Formula; Space group; Case; Theory; Remark; Interstitial B–vacancy binding energy without zero-point correction (positive = attractive) [eV]; E_bind(B_i–vacancy) incl. ZPE (attraction positive) [eV]
molybdenum carbide Mo₂C; #60; V_Mo–B complex, B adjacent to 1 C and 4 Mo; r²SCAN; not checked against measurements; 0.85; 0.87